First-principles data

r2SCAN run on Cu2AuLa2 (space group P4/mbm, #127), Co substituting for Cu (CoCu), 1/12 substitution finished: length of lattice vector a = 7.584 Å, c-axis length = 3.919 Å, mean nearest-neighbor distance dNN of the dopant site = 2.521 Å, volume change per atom = -1.059 %